crystal  symmetry  system  theory  defect formation enthalpy ΔHf [eV]
Tm7IrS5  Cmc21  neutral S vacancy, S-rich  r²SCAN  4.59
Ca4Ti4O11  P1  neutral O vacancy, O-rich  r2SCAN+U  4.95
orthorhombic magnesium germanium nitride  -  neutral N vacancy defect, N-rich growth conditions  r²SCAN  3.50
Sm3AuO6  P-1  neutral O vacancy defect, O-rich growth conditions  r²SCAN  2.57